| Compound | Symmetry | System | Functional | Remark | Result |
|---|---|---|---|---|---|
| TaWRu2 | Pmmm | - | LDA | - | DOS within ~0.2 eV of EF 1.022 states/eV per atom; mean Fermi velocity ⟨vF⟩ 4.394 10⁵ m/s |
| Na6GeO | P-6m2 | - | PBE | - | cell volume per atom 23.2 A^3/atom |
| BaCaMg₂Zn₂ | Amm2, No. 38 | (100)-plane biaxial strain: +2%, cell clamped out of plane | PBE | doubtful | E(ε) − E(0) 3.962 meV per atom |
| Hf₃Nb₄ | Fmm2, No. 42 | uniaxial strain ∥ [010]: -1.5%, transverse dimensions constant | PET-OMat-S (machine-learned potential) | - | E(ε) − E(0) 2.179 meV per atom; uniaxial tensile stress (negative in compression) -2.365 GPa |
| Ti₅C₂N₃ | R-3m, No. 166 | - | LDA | - | DOS within ~0.2 eV of EF 0.305 states/eV per atom |
| CoNi₃Al₄ | Pm, No. 6 | - | r2SCAN | - | calculated E_gap 0.00 eV |
| YMgGe | Cmcm, No. 63 | - | PBE | - | ΔEf -0.58 eV atom⁻¹ |
| BaMnSb2 | I4/mmm | -1.5% uniaxial strain along [110] | PBEsol | - | total magnetic moment per atom 0.00 Bohr magnetons per atom |
| TiPBr | P3m1 | - | HSE06 | - | calculated E_gap 1.85 eV |
| Mn₂GeMoO₇ | Cm, No. 8 | (001)-plane biaxial strain: -3%, cell clamped out of plane | PBE+U | - | maximum atom-resolved spin moment 4.516 μB |
| Mg₃CdZn₂S₆ | P3m1, No. 156 | - | PBE | - | mass per unit volume 3.118 g/cm3; average distance from each atom to its closest neighbor 2.419 angstrom; unit-cell parameter a 3.992 angstrom; unit-cell edge length c 19.62 angstrom; mean distance between the sulfur site and the 4 closest atoms 2.449 angstrom |
| β-diniobium nitride | - | +2.4% (0001) biaxial strain | PBEsol | - | cell volume per atom 13.6 A^3/atom |
| Si₄GeC₃ | P-43m, No. 215 | +3% (001) biaxial strain | WC | doubtful | DOS within ~0.2 eV of EF 0.115 states/eV per atom |
| tetragonal TlS | I4/mcm | - | PBEsol | without LO-TO splitting | maximum zone-center phonon frequency (no LO-TO splitting) 295 1/cm |
| Ge₂Y₂Te₅ | P-3m1, No. 164 | uniaxially strained by -1.5% along [1-100] | LDA | - | electron effective mass m* 0.60 m_0 |
| WS₂ (tungsten disulfide) | - | 2D slab | HSE06 | - | calculated E_gap 2.52 eV |